| formula | system | functional | remark | carbon-13 contact hyperfine coupling [MHz] | ¹³C anisotropic hyperfine parameter b (A∥ = a + 2b) [MHz] | ∫(ρ↑ − ρ↓) dV over the atom's Voronoi cell [electrons] | s-projected spin magnetization within the atom's PAW sphere [electrons] | p-orbital spin population in the atom's PAW sphere [electrons] |
|---|---|---|---|---|---|---|---|---|
| 4H-SiC | Co_Si defect, 4H polytype, charge -1, spin 2, on the hexagonal site of Si, about Cs symmetry, nucleus: C with 3 Si at 1.84 to 1.86 Å and 1 Co at 1.98 Å, 1.98 Å from the atom with the most spin, mean of 3 alike | DFT-HSE06 | the ground state is unsure | 8.75 | 4.06 | 0.181 | 0.007 | 0.087 |